First-principles data

Compound  Symmetry  Case  Functional  Remark  Formation enthalpy [eV]
orthorhombic ordered Mg0.5Zn0.5GeO3  Pmc2_1  neutral zinc vacancy (VZn), 40-atom supercell, elemental reference states  DFT (PBE)  -  5.40
GeSi7  R3m  neutral Li interstitial, 32-atom cell, Si-rich  DFT (PBEsol)  -  0.16
orthorhombic GeSi11  Pmm2  neutral silicon vacancy (VSi) (site 6 of 7), 24-atom supercell, Ge-rich conditions  rSCAN  doubtful: it includes the strain energy of another functional's geometry  3.87
monoclinic ordered WVS2.5Te1.5  Cm  neutral sulfur vacancy (Vac_S) (site 2 of 5), 24-atom supercell, elemental reference states  SevenNet-0 (machine-learned potential)  doubtful: it includes the strain energy of another functional's geometry  2.65
tetragonal Pb4C3Ge  P-4m2  neutral carbon on the lead site (CPb) (next to 2 C), 32-atom supercell, elemental reference states  rev-vdW-DF2  doubtful: it includes the strain energy of another functional's geometry  -2.07
full-Heusler LiPd2Ge  -  neutral lithium on the palladium site (LiPd), 32-atom supercell, elemental reference states  rev-vdW-DF2  doubtful: it includes the strain energy of another functional's geometry  0.01
monoclinic In2GeSiO7  Cm  neutral oxygen vacancy (VO) (site 4 of 5), 33-atom supercell, elemental reference states  r2SCAN meta-GGA  -  5.67
tetragonal ordered HgS0.5Te0.25Se0.25  P-4m2  neutral mercury self-interstitial (Hg_i), 32-atom supercell, elemental reference states  DFT (PBEsol)  -  1.11
tetragonal ordered HfGe0.5Si0.5O4  I-4m2  neutral hafnium vacancy (VHf) (site 1 of 2), 36-atom supercell, elemental reference states  DFT (PBE)  doubtful: it includes the strain energy of another functional's geometry  18.56
InN  F-43m  neutral N vacancy, 32-atom cell, N-rich  DFT (PBEsol)  doubtful  1.46
trigonal ordered In0.5Al0.5As0.5P0.5  P3m1  neutral phosphorus on the aluminum site (PAl), 36-atom supercell, elemental reference states  r2SCAN meta-GGA  -  3.02
sellaite (magnesium fluoride)  -  neutral magnesium vacancy (VMg), 24-atom supercell, F-rich conditions  PBE+D3(BJ)  -  1.77
tetragonal Th2SbN2  I4/mmm  neutral thorium self-interstitial (Th_i), in-plane strain: -2% biaxial, plane: (001), cell size: 25 atoms, μi = μi(pure element)  SevenNet-0 (machine-learned potential)  -  2.23
tetragonal Ga4NP3  P-4m2  neutral phosphorus on the nitrogen site (PN), 32-atom supercell, elemental reference states  DFT (PBE)  -  -0.98
TaSiC2  P63mc  neutral C interstitial, 32-atom cell, from the pure elements  PET-OMat-S (machine-learned potential)  -  1.92
tetragonal RhNiAl2  P4/mmm  neutral nickel on the rhodium site (NiRh), 32-atom supercell, elemental reference states  DFT (PBE)  doubtful: it includes the strain energy of another functional's geometry  0.77
Ga3AsSb2  P3m1  neutral Ga vacancy (next to 4 Sb), 24-atom cell, from the pure elements  LAK  doubtful: it includes the strain energy of another functional's geometry  2.58
As1 Br1 Cr1  R3m  neutral As on the Br site (site 1 of 2), 24-atom supercell, referenced to the pure elements  DFT (PBE)  doubtful: it includes the strain energy of another functional's geometry  1.68
tetragonal LaZnPO  P4/nmm  neutral phosphorus vacancy (VP), -2.4% biaxial epitaxial strain on (001) (ordered-phase indexing), 32-atom simulation cell, elemental phases as reference  MACE-MPA-0+D3(BJ) (machine-learned potential)  -  2.20
ScIn2Al3N6  P31m  neutral In vacancy, 36-atom cell, from the pure elements  DFT (PBE)  doubtful: it includes the strain energy of another functional's geometry  5.50
orthorhombic Al2GaBNP3  Amm2  neutral boron self-interstitial (B_i), 32-atom supercell, elemental reference states  MACE-MPA-0 (machine-learned potential)  -  0.85
rocksalt zirconium mononitride  -  neutral carbon interstitial (C_i), 54-atom supercell, Zr-rich conditions  r2SCAN meta-GGA  doubtful  4.16
monoclinic Si4GeC3  Cm  neutral carbon vacancy (VC) (site 3 of 3), 32-atom supercell, elemental reference states  PET-OMAD-S (machine-learned potential)  -  1.48
cubic Co7Al9  Pm-3m  neutral cobalt vacancy (VCo) (site 2 of 3), 32-atom supercell, Co-rich conditions  SevenNet-l3i5 (machine-learned potential)  -  1.05
rutile GeO2  P42/mnm  neutral O vacancy, 24-atom cell, O-rich  DFT (PBE)  -  4.30
orthorhombic ordered PbZr0.5Ti0.5O3  Pmm2  neutral zirconium on the lead site (ZrPb), 30-atom supercell, elemental reference states  AM05  doubtful: it includes the strain energy of another functional's geometry  -1.89
hexagonal ordered W0.5Mo0.5O2  P-6m2  neutral oxygen self-interstitial (O_i), 24-atom supercell, elemental reference states  optB86b-vdW  doubtful: it includes the strain energy of another functional's geometry  2.85
orthorhombic ordered TiTa0.5Nb0.5Al6  Pmmm  neutral tantalum on the aluminum site (TaAl) (site 1 of 6), 32-atom supercell, elemental reference states  DFT (PBEsol)  -  0.87
LiAlNi4Se8  I-4m2  neutral Se vacancy (next to 1 Al and 3 Ni), 28-atom cell, from the pure elements  AM05  doubtful: it includes the strain energy of another functional's geometry  1.70
half-Heusler TaCoSb  -  neutral tantalum vacancy (VTa), 24-atom supercell, elemental reference states  r2SCAN meta-GGA  doubtful: it includes the strain energy of another functional's geometry  -2.97
tetragonal Li2RhGa  I-4m2  neutral rhodium on the gallium site (RhGa), in-plane strain: -3% biaxial, plane: (001), cell size: 32 atoms, μi = μi(pure element)  DFT (PBEsol)  doubtful  1.81
trigonal Cd2HgS3  P3m1  neutral sulfur vacancy (VS) (site 4 of 6), 36-atom supercell, elemental reference states  DFT (PBE)  doubtful: it includes the strain energy of another functional's geometry  2.24